Computed values

Crystal & Symmetry & System & Functional & Remark & Result \\
\hline
KAlTe$_{2}$ & I4/mcm & (110) face & HSE06, as a correction to r²SCAN & - & IP (HSE06) 3.75 eV; depth of the HSE06 conduction band minimum below the vacuum level 1.24 eV \\
Ag2HgSiTe4 & I-4 & (102) surface & HSE06, as a correction to r²SCAN+rVV10 & a learned potential puts a cut that couldn't be used 0.07 J/m² lower & IP (HSE06) 5.51 eV; EA (HSE06, most stable surface) 4.35 eV \\
Sc$_{3}$GaO$_{6}$ & R-3 & (21-34) face & HSE06, as a correction to r²SCAN & - & IP (HSE06) 7.08 eV; depth of the HSE06 conduction band minimum below the vacuum level 0.82 eV \\
Ba2CdAs2 & Cmc21 & (100) surface, atoms: as cut & HSE06, as a correction to r²SCAN+rVV10 & - & IP (HSE06) 3.79 eV; depth of the HSE06 conduction band minimum below the vacuum level 2.61 eV \\
ordered CdTe$_{0.75}$S$_{0.25}$ & Pmm2 & (010) face & HSE06, as a correction to r²SCAN+rVV10 & - & IP (HSE06) 5.66 eV; EA (HSE06, most stable surface) 4.23 eV \\
Gd$_{6}$WO$_{12}$ & R-3 & (0001) face & HSE06, as a correction to r²SCAN+rVV10 & - & IP (HSE06) 6.80 eV; EA (HSE06, most stable surface) 2.46 eV \\
K2PdTe2 & Immm & (011) surface & HSE06, as a correction to r²SCAN+rVV10 & - & IP (HSE06) 3.67 eV; EA (HSE06, most stable surface) 2.76 eV \\
CoAs$_{2}$O$_{6}$ & P-31m & (10-12) face & HSE06, as a correction to r²SCAN+rVV10 & about 1.1 eV less on a face of like energy & IP (HSE06) 8.44 eV; EA (HSE06, most stable surface) 4.44 eV \\
Cu$_{2}$CdSnTe$_{3}$S & Cm & (110) face & HSE06, as a correction to r²SCAN+rVV10 & - & IP (HSE06) 5.20 eV; depth of the HSE06 conduction band minimum below the vacuum level 4.31 eV \\
Mg$_{2}$HgTe$_{3}$ & Imm2 & (100) face & HSE06, as a correction to r²SCAN+rVV10 & - & IP (HSE06) 6.04 eV; EA (HSE06, most stable surface) 4.00 eV \\
Gd$_{2}$W$_{4}$O$_{15}$ & P2$_{1}$/c & (011) face & HSE06, as a correction to r²SCAN+rVV10 & about 1.2 eV more on a face of like energy & IP (HSE06) 8.90 eV; EA (HSE06, most stable surface) 3.40 eV \\
Ag$_{2}$CdGeTe$_{4}$ & I-4 & (102) face & HSE06, as a correction to r²SCAN+rVV10 & - & IP (HSE06) 5.39 eV; EA (HSE06, most stable surface) 4.43 eV \\
Pb4(CO3)Br6·H2O & P21/m & (012) surface & HSE06, as a correction to r²SCAN+rVV10 & - & IP (HSE06) 6.66 eV; depth of the HSE06 conduction band minimum below the vacuum level 2.77 eV \\
CoAsS & Pca21 & (010) surface & HSE06, as a correction to r²SCAN+rVV10 & - & IP (HSE06) 6.01 eV; depth of the HSE06 conduction band minimum below the vacuum level 4.25 eV \\
HgBeTe2 & #122 & (1 1 0) face & HSE06, as a correction to r²SCAN+rVV10 & - & IP (HSE06) 5.46 eV; EA (HSE06, most stable surface) 3.55 eV \\
ordered As$_{2}$Te$_{1.5}$Se$_{1.5}$ & Cm & (100) face & HSE06, as a correction to r²SCAN+rVV10 & from the mean of two unlike faces & IP (HSE06) 4.88 eV; depth of the HSE06 conduction band minimum below the vacuum level 4.31 eV \\
CdAu$_{2}$SiSe$_{2}$S$_{2}$ & C2 & (201) face & HSE06, as a correction to r²SCAN+rVV10 & from the mean of two faces 0.4 eV apart & IP (HSE06) 6.62 eV; depth of the HSE06 conduction band minimum below the vacuum level 3.92 eV \\
La2ZrO5 & Pnma & (101) surface & HSE06, as a correction to r²SCAN+rVV10 & - & IP (HSE06) 6.22 eV; EA (HSE06, most stable surface) 1.02 eV \\
AgHg$_{2}$AlTe$_{4}$ & I-42m & (001) face & HSE06, as a correction to r²SCAN+rVV10 & - & IP (HSE06) 5.28 eV; depth of the HSE06 conduction band minimum below the vacuum level 4.31 eV \\
NASICON-type CaZr$_{4}$(PO$_{4}$)$_{6}$ & - & (0001) face & HSE06, as a correction to r²SCAN+rVV10 & - & IP (HSE06) 8.60 eV; EA (HSE06, most stable surface) 2.26 eV \\
FeSb$_{3}$O$_{7}$ & P2$_{1}$ & (001) face & HSE06, as a correction to r²SCAN+rVV10 & a learned potential puts a cut that couldn't be used 0.06 J/m² lower & IP (HSE06) 5.33 eV; EA (HSE06, most stable surface) 2.77 eV \\
TbOBr & R-3m & (0001) face & HSE06, as a correction to r²SCAN+rVV10 & 4f levels left out & IP (HSE06) 8.11 eV; depth of the HSE06 conduction band minimum below the vacuum level 4.52 eV \\
RbAlO$_{2}$ & Fd-3m & (111) face & HSE06, as a correction to r²SCAN+rVV10 & - & IP (HSE06) 5.51 eV; EA (HSE06, most stable surface) 0.37 eV \\
Lu$_{2}$WO$_{6}$ & P2/c & (013) face & HSE06, as a correction to r²SCAN+rVV10 & - & IP (HSE06) 7.98 eV; depth of the HSE06 conduction band minimum below the vacuum level 3.23 eV \\